DFT results

MgAl₂Te₄(100) surface (space group I4̄), terminated by Te over half a layer of Te and MgAl₂, from the bulk band edges
functional: hybrid DFT (HSE06)
VBM depth below vacuum: 6.69 eV

C14 MoBe₂(101̄0) surface (space group P6₃/mmc), terminated by 2 Be over 2 Be and 2 Be and, on the other side, terminated by Mo₂Be over Mo₂Be
functional: DFT (r2SCAN)
average surface energy of the two slab faces: 3.25 J/m²
directionally averaged mean tensile surface stress f: 2.0 N/m

o-P₂O₅, point defect V_O, Wyckoff position 16b at (0.08, 0.31, 0.02)
functional: r2SCAN with HSE06 band edges
remark: further charges may be stable
ZPL (e⁻ capture at q = +2): 5.20 eV
structural relaxation energy after a defect of charge +2 captures an electron: 3.07 eV
mean phonon energy ħω for electron capture at q = +2: 44 meV
Huang–Rhys factor S (lower bound, electron capture, q = +2): 69.4
classical barrier for nonradiative electron capture in the +2 charge state: 0.37 eV
peak emission energy Eem for electron capture at charge +2 (if radiative): 2.12 eV

Zn₄P₆ON₁₂ (space group I4̄3m), neutral point defect V_N, at the N-rich extreme
functional: DFT (r2SCAN)
energy of formation: 3.95 eV

Ga₂GeSe (space group I4̄2d), point defect F_Se, defect formation energy minimized over growth conditions
functional: r2SCAN with HSE06 band edges
remark: further charges may be stable
E_form at the VBM (q = +1): 1.34 eV
E_form at the VBM (q = 0): 1.94 eV
E_form at the VBM (q = -1): 2.45 eV

BaZnMo₂O₈(101̄2) surface (space group P3̄m1), terminated by half a layer of O over half a layer of O and MoO₂, from the bulk band edges
functional: DFT (r2SCAN)
conduction band minimum below the vacuum level: 3.17 eV

YVO4 (space group Cmcm), Si on V's site
functional: hybrid DFT (HSE06)
(0/1-) level relative to the valence band maximum: 1.02 eV
(0/1-) level's depth below the conduction band minimum: 3.86 eV

ordered Ba₀.₈Sr₀.₂O (space group I4/m), point defect Hᵢ, defect formation energy minimized over growth conditions
functional: r2SCAN with HSE06 band edges
E_form at the VBM (q = +1): -1.27 eV
E_form at the VBM (q = -1): 4.15 eV